Task: estimate the rev-vdW-DF2 result for a (100) film of VWRu (about 8 Å thick).
Answer: workfunction 4.27 eV

Q: What does r2SCAN give for Sr3PdSn3Bi2 (10-10) in P-62m (21.2 Å thick layer)?
A: The workfunction is 2.89 eV.